Computed values

Formula; Symmetry; Case; Functional; Result
CsIr2Ge2; I4/mmm, no. 139; (001) surface; DFT-r2SCAN; electron work function 1.21 eV
NaSbSe2; R-3m, no. 166; -; r2SCAN+rVV10; volume 25.3 Å³ per atom